Computed values

- L12 HfAl3 (Pm-3m): DFT-r2SCAN ρ 6.43 g cm⁻³, energy relative to competing phases 30 meV per atom, atomisation energy per atom 4.69 eV per atom, DOS at the Fermi level 0.41 per eV per atom [lab value: HfAl3 (I4/mmm): density = 6.31 g/cm³ (X-ray)]